hexagonal La2O3, Co_{La} defect, charge 0, spin 2, about Cs symmetry, nucleus: La with 7 O at 2.36 to 2.73 Å, 3.96 Å from the atom with the most spin, mean of 2 alike | PBEsol on HSE06 geometries (remark: hardly checked against measurements for such a metal; the isotropic part lacks core polarization) | ¹³⁹La Fermi contact hyperfine coupling 6.46 MHz | ¹³⁹La dipolar hyperfine term A_dip (A∥ = A_iso + 2A_dip) 1.28 MHz